Q: What does revPBE+D3(BJ) give for a (100) slab of SrCdSi3 in I4mm (7.0 Å thick layer) (remark: doubtful: it includes the strain energy of another functional's geometry)?
A: The surface energy is 0.88 J/m2.

Task: estimate the WC result for the (010) surface of Cu2Al5 in P-1 (17.0 Å film) (remark: doubtful: it includes the strain energy of another functional's geometry).
Answer: surface energy 1.14 J/m2

Q: What does SevenNet-0 (machine-learned potential) give for a (100) slab of stishovite (SiO2) in P42/mnm (12.7 Å thick layer)?
A: The surface energy is 1.05 J/m2.
Experiment gives SiO2 (phase not stated) a mean surface energy of 0.287 J/m².

Task: estimate the LDA result for a (100) slab of LaPdGa3 in I-4m2 (8.5 Å thick layer).
Answer: surface energy 1.29 J/m2

Q: What does PBE give for the (110) surface of chalcopyrite ZnGeP2 in I-42d (7.8 Å film)?
A: The surface energy is 0.73 J/m2.

Q: What does RPBE give for a (110) slab of MgTiAgTl in F-43m (12.0 Å thick layer) (remark: doubtful: it includes the strain energy of another functional's geometry)?
A: The surface energy is 0.64 J/m2.

Q: What does PET-OMat-S (machine-learned potential) give for a (0001) slab of beta-Ge3N4 (4.6 Å thick layer)?
A: The surface energy is 2.00 J/m2.

Task: estimate the PBE+D4 result for a (11-20) slab of InN (7.0 Å thick layer) (remark: doubtful: it includes the strain energy of another functional's geometry).
Answer: surface energy 1.65 J/m2